## Sc3AlInN5 (space group Cmcm)
DFT (r2SCAN) results
remark: doubtful
harmonic mean of the directional hole effective masses: 0.505 m0

## Sn₃SiO₈ (space group No. 5)
DFT (PBE) results
harmonic mean of the directional hole effective masses: 2.174 m0

## BiSbS2I2 (space group Pmn21)
GLLB-SC results
harmonic mean of the directional hole effective masses: 0.623 m0

## BaSc₂HfO₆ (space group No. 26)
DFT (PBEsol) results
harmonic mean of the directional hole effective masses: 1.524 m0

## NaLiTaNbO₆ (space group No. 146)
DFT (PBE) results
remark: doubtful
harmonic mean of the directional hole effective masses: 3.024 m0

## B1 sodium fluoride
revPBE results
remark: doubtful
harmonic mean of the directional hole effective masses: 2.752 m0

## Al₂PO₅ (space group No. 2)
revPBE+D3(BJ) results
remark: doubtful
harmonic mean of the directional hole effective masses: 4.483 m0

## MgCd4SSe4 (space group Imm2)
PBE+D4 results
harmonic mean of the directional hole effective masses: 0.256 m0

## diarsenic triselenide (space group No. 14), free-standing 2D crystal, 1 monolayer
DFT (LDA) results
harmonic mean of the directional hole effective masses: 0.406 m0

## InGaSSe (space group No. 160), free-standing 2D crystal, 1 monolayer
PBE+D3 results
remark: doubtful
harmonic mean of the directional hole effective masses: 3.687 m0

## Sn2BiSb3Te8 (space group Pm), sheet, 1 layer
r2SCAN+rVV10 results
harmonic mean of the directional hole effective masses: 0.164 m0

## 4H-PbI2 (space group P63mc)
GLLB-SC results
harmonic mean of the directional hole effective masses: 1.089 m0